DFT results

Compound	Space group	System	Functional	Remark	Result
amorphous InGaZnO4 of low density (5.24 g/cm³)	-	Ga atom (bonded to 4 O at 1.83 to 1.86 Å), defect-free, quenched sample 7	HSE06 on r²SCAN geometries	such values missed their lab check; a learned potential made the glass	nuclear quadrupole coupling constant C_Q of ⁷¹Ga 13.2 MHz
bare Mo(110)	-	Cl atom (bonded to Si) of intact adsorbed SiCl4, coverage 0.89 per nm²	RPBE ΔSCF on r²SCAN+rVV10 geometries	its lab check passed, but had no case like this; at best metastable, as a reacted form is lower; a charge-transfer final state, so the main line may lie higher	BE(Cl 2p3/2) relative to the Fermi edge with single-line experimental calibration 200.65 eV
reaction Ti(CH3NCH2)* → Ti* + CH3NCH2* on Si-terminated C54-TiSi2(111)	-	-	r²SCAN+rVV10//rev-vdW-DF2	the same calculation in rev-vdW-DF2 missed its lab check; the saddle has no imaginary mode on a rigid slab; an earlier saddle may be higher	Ea from the adsorbed reactant 0.95 eV
bare monoclinic HfO2(-111)	-	band of the rock of CH3 bonded to N (the highest in wavenumber of 3 such; one mode per cell) at the reacting site after the step SiMe3(NMe2) → SiMe3* + NMe2*, 1.3 nm² cell	r²SCAN+rVV10	such values missed their lab check in r2SCAN+rVV10; the product may have lower forms	harmonic frequency 1205 cm⁻¹
clean Si(111)-2×2 with adatoms	-	reaction BCl3(g) → BCl2* + Cl* (dissociative adsorption; BCl2 goes to the Si rest atom and Cl to the Si adatom) at an adatom and the nearest rest atom (bare Si and bare Si), 1.54 nm² cell	HSE06-D3(BJ)//r²SCAN+rVV10	not checked against measurements	reactant adsorption energy (negative if bound) -1.55 eV; reaction energy ΔEr with respect to the isolated reactants -2.33 eV
gaseous CuF2	-	name: copper difluoride	binary-encounter-Bethe (BEB) theory on Hartree-Fock orbitals with an ωB97M-V threshold	not checked against measurements; Hartree-Fock's electronic state may differ from DFT's	total EI cross section (15 eV) 0.115 Å²; total EI cross section (20 eV) 0.747 Å²; total EI cross section (30 eV) 2.15 Å²; total EI cross section (50 eV) 3.74 Å²; total EI cross section (70 eV) 4.46 Å²; total EI cross section (100 eV) 4.86 Å²
ruthenium aluminide (RuAl)	Pm-3m	self-supporting film (orientation (110), thickness 2.95 nm), 14 atomic layers, 300 K, current along [001]	PBEsol + non-self-consistent spin-orbit coupling on rescaled r²SCAN geometries	not checked against measurements; functionals differ widely on its moments	ballistic electrical conductance per unit transverse length 44.4 G₀/nm; ballistic conductance per unit cross-sectional area 1.17 ×10¹⁵ S/m²; Sharvin conductance per unit area relative to the bulk value 0.923; ratio of electrical conductivity to that of the bulk for a common constant relaxation time 0.757
EtCpH adsorbed on α-cristobalite SiO2(101) with 4.9 single silanols per nm²	-	coverage 0.61 per nm², intact	ωB97M-V//r²SCAN+rVV10	the same calculation in r2SCAN+rVV10 missed its lab check	E_ads (negative for stable adsorption) -0.73 eV